First-principles data

Pb2MnO4 (P4_2/mbc) by r²SCAN+U -> maximum local magnetic moment 2.66 μB, saturation magnetization 0.00 T, magnetic energy difference ΔE = E_other − EFM (lowest-energy other order) -2 meV per magnetic atom
ScCoRhGa (F-43m) by r2SCAN -> maximum local magnetic moment 1.01 μB, saturation magnetization 0.00 T, magnitude of the spin polarisation of the Fermi-level density of states 0.00 %, magnetic energy difference ΔE = E_other − EFM (lowest-energy other order) -36 meV per magnetic atom
Ca6MnN5 (P63/mcm) by r2SCAN -> maximum local magnetic moment 1.63 μB, saturation magnetization 0.00 T, magnetic energy difference ΔE = E_other − EFM (lowest-energy other order) -3 meV per magnetic atom
Mn15TcN16 (Im-3m) by r2SCAN -> maximum local magnetic moment 3.33 μB, saturation magnetization 0.08 T, magnitude of the spin polarisation of the Fermi-level density of states 3 %, magnetic energy difference ΔE = E_other − EFM (lowest-energy other order) -118 meV per magnetic atom
Sc3C2 (C2/m) by r2SCAN (remark: the magnetic order is undecided) -> maximum local magnetic moment 0.08 μB, saturation magnetization 0.13 T, magnitude of the spin polarisation of the Fermi-level density of states 61 %
ThTaMoO6 (P2_1/c) by r²SCAN+U+rVV10 -> maximum local magnetic moment 1.66 μB, saturation magnetization 0.00 T, magnetic energy difference ΔE = E_other − EFM (lowest-energy other order) -3.7 meV per magnetic atom
CrTi17O36 (Cm) by r²SCAN+U (remark: the magnetic order is undecided) -> maximum local magnetic moment 1.64 μB, saturation magnetization 0.04 T, magnetic energy difference ΔE = E_other − EFM (lowest-energy other order) 0.0 meV per magnetic atom
KSc9Zr4O2 (P-6m2) by r2SCAN (remark: the magnetic order is undecided) -> maximum local magnetic moment 0.49 μB, saturation magnetization 0.18 T, magnitude of the spin polarisation of the Fermi-level density of states 0.00 %, magnetic energy difference ΔE = E_other − EFM (lowest-energy other order) 0.0 meV per magnetic atom
TiB3O6 (C2/c) by r2SCAN -> maximum local magnetic moment 0.74 μB, saturation magnetization 0.00 T, magnetic energy difference ΔE = E_other − EFM (lowest-energy other order) -1 meV per magnetic atom
EuCd7Zn8Te8Se8 (R3m) by r²SCAN+rVV10 (remark: the magnetic order is undecided) -> maximum local magnetic moment 6.80 μB, saturation magnetization 0.00 T, magnetic energy difference ΔE = E_other − EFM (lowest-energy other order) -1 meV per magnetic atom
ScCoRu (P4_122) by r2SCAN -> maximum local magnetic moment 1.64 μB, saturation magnetization 0.39 T, magnitude of the spin polarisation of the Fermi-level density of states 37 %, magnetic energy difference ΔE = E_other − EFM (lowest-energy other order) 47 meV per magnetic atom
Li2PuGe2 (I4/mmm) by r2SCAN -> maximum local magnetic moment 5.05 μB, saturation magnetization 0.00 T, magnitude of the spin polarisation of the Fermi-level density of states 0.00 %, magnetic energy difference ΔE = E_other − EFM (lowest-energy other order) -50 meV per magnetic atom
CuMg4O5 (P21/m) by r²SCAN+U -> maximum local magnetic moment 0.65 μB, saturation magnetization 0.00 T, magnetic energy difference ΔE = E_other − EFM (lowest-energy other order) -59 meV per magnetic atom
CaGd15Ti15SiO48 (P1) by r²SCAN+U -> maximum local magnetic moment 6.84 μB, saturation magnetization 1.12 T, magnetic energy difference ΔE = E_other − EFM (lowest-energy other order) -24 meV per magnetic atom
Gd3AlS6 (Cmc2_1) by r2SCAN (remark: the magnetic order is undecided) -> maximum local magnetic moment 6.97 μB, saturation magnetization 0.00 T, magnetic energy difference ΔE = E_other − EFM (lowest-energy other order) -1 meV per magnetic atom
Cd2Cr3IrS8 (R-3m) by r2SCAN -> maximum local magnetic moment 2.78 μB, saturation magnetization 0.00 T, magnetic energy difference ΔE = E_other − EFM (lowest-energy other order) -7 meV per magnetic atom
Ti20Ga7Sn8 (Pmma) by r2SCAN (remark: the magnetic order is undecided) -> maximum local magnetic moment 0.63 μB, saturation magnetization 0.00 T, magnitude of the spin polarisation of the Fermi-level density of states 0.00 %, magnetic energy difference ΔE = E_other − EFM (lowest-energy other order) -5 meV per magnetic atom
LiNi3W4O16 (P-1) by r²SCAN+U -> maximum local magnetic moment 1.65 μB, saturation magnetization 0.23 T, magnitude of the spin polarisation of the Fermi-level density of states 100 %, magnetic energy difference ΔE = E_other − EFM (lowest-energy other order) 10 meV per magnetic atom
Mn11GaGe11O33(BO3) (P1) by r²SCANh (remark: the magnetic order is undecided) -> maximum local magnetic moment 4.29 μB, saturation magnetization 0.08 T, magnetic energy difference ΔE = E_other − EFM (lowest-energy other order) -17 meV per magnetic atom
Mn2TiO5 (Cmcm) by r²SCAN+U -> maximum local magnetic moment 3.28 μB, saturation magnetization 0.00 T, magnetic energy difference ΔE = E_other − EFM (lowest-energy other order) -31 meV per magnetic atom
Cu5HgV2O12 (Pnn2) by r2SCAN (remark: the magnetic order is undecided) -> maximum local magnetic moment 0.65 μB, saturation magnetization 0.00 T
Pt3Rh4Se11S2 (P3) by r²SCAN+rVV10 (remark: the magnetic order is undecided) -> maximum local magnetic moment 0.30 μB, saturation magnetization 0.00 T, magnitude of the spin polarisation of the Fermi-level density of states 0.00 %, magnetic energy difference ΔE = E_other − EFM (lowest-energy other order) -3 meV per magnetic atom
Cr6C5 (C2/m) by r2SCAN -> maximum local magnetic moment 1.52 μB, saturation magnetization 0.00 T, magnitude of the spin polarisation of the Fermi-level density of states 0.00 %, magnetic energy difference ΔE = E_other − EFM (lowest-energy other order) -44 meV per magnetic atom
BaCe4O6 (Cmcm) by r2SCAN -> maximum local magnetic moment 0.85 μB, saturation magnetization 0.00 T, magnitude of the spin polarisation of the Fermi-level density of states 0.00 %, magnetic energy difference ΔE = E_other − EFM (lowest-energy other order) -15 meV per magnetic atom
CoPtHg8 (Pm-3m) by r2SCAN -> maximum local magnetic moment 1.30 μB, saturation magnetization 0.00 T, magnitude of the spin polarisation of the Fermi-level density of states 0.00 %, magnetic energy difference ΔE = E_other − EFM (lowest-energy other order) -51 meV per magnetic atom
La2IrO4 (I4/mmm) by r2SCAN (remark: the magnetic order is undecided) -> maximum local magnetic moment 0.51 μB, saturation magnetization 0.11 T, magnitude of the spin polarisation of the Fermi-level density of states 91 %, magnetic energy difference ΔE = E_other − EFM (lowest-energy other order) -0.1 meV per magnetic atom
La2BC (P2_1/m) by r2SCAN (remark: the magnetic order is undecided) -> maximum local magnetic moment 0.03 μB, saturation magnetization 0.03 T, magnitude of the spin polarisation of the Fermi-level density of states 13 %
Ba4La2Fe3CrO12F2 (Pmma) by r²SCAN+U -> maximum local magnetic moment 3.92 μB, saturation magnetization 0.00 T
Fe3Co4Zn (Im-3m) by r2SCAN -> maximum local magnetic moment 3.02 μB, saturation magnetization 1.92 T, magnitude of the spin polarisation of the Fermi-level density of states 68 %, magnetic energy difference ΔE = E_other − EFM (lowest-energy other order) 184 meV per magnetic atom
HfCo2Si2 (Pbcm) by r2SCAN -> maximum local magnetic moment 0.57 μB, saturation magnetization 0.13 T, magnitude of the spin polarisation of the Fermi-level density of states 1 %, magnetic energy difference ΔE = E_other − EFM (lowest-energy other order) 7 meV per magnetic atom
V6MoSe14 (P6_3/m) by r²SCAN+D4 -> maximum local magnetic moment 1.03 μB, saturation magnetization 0.00 T, magnetic energy difference ΔE = E_other − EFM (lowest-energy other order) -2 meV per magnetic atom
Mg32PtV7O40 (P2/m) by r²SCAN+U (remark: the magnetic order is undecided) -> maximum local magnetic moment 2.24 μB, saturation magnetization 0.05 T, magnetic energy difference ΔE = E_other − EFM (lowest-energy other order) -36 meV per magnetic atom